BEEF-vdW on rev-vdW-DF2 geometries run on bare Ni(111), ordered monolayer of the carboxylic acid C13H10O2 (R-COOH → RCOO* + ½ H2, R = biphenyl-4-yl), 4.81 molecules per nm², 2 per cell (remark: not checked against measurements; uncertain by about 0.2 μB) finished: adsorbate-induced shift in the spin moment of the FM slab = 0.2 μB per molecule